{"formula": "Ag2CdGeS4", "sg": "Pmn2_1", "xc": "r²SCAN+rVV10", "lowest optical phonon frequency ω_opt(Γ) [cm⁻¹]": 27, "highest zone-centre vibrational frequency including the LO shift [cm⁻¹]": 408}
{"formula": "Th3Pt4Sb4", "sg": "I-42m", "xc": "r²SCAN+rVV10", "D_calc [g/cc]": 10.86, "formation energy ΔEcp relative to the most competing phases [meV per atom]": 232, "cohesive energy [eV atom⁻¹]": 5.95}
{"formula": "CsAgZnTe2", "sg": "Cmme", "xc": "r²SCAN+rVV10", "formation enthalpy [eV atom⁻¹]": -0.71}
{"formula": "Ra2IrH4", "sg": "I4/mmm", "xc": "GGA-PBEsol", "resistivity of a square wire of width 8 nm at 300 K [μΩ-cm]": 35.4}